MoSiC2 (P3m1), Ga substituting for Si (site 1 of 2), 25% Ga | r²SCAN (remark: doubtful) | average nearest-neighbor distance at the 4-coordinate dopant site 1.994 angstrom
W5Ge3 (P63/mcm) | r²SCAN | electronic DOS in a window of about ±0.4 eV centered on the Fermi energy 0.668 states/eV per atom